First-principles data

## InGa2P3 [#156]
DFT (PBEsol) results
density: 4.406 g/cm³
mean distance to the nearest neighbour: 2.395 Å
lattice constant a: 3.932 Å
lattice constant c: 19.54 Å
mean distance from the P site to its 4 nearest neighbours: 2.421 Å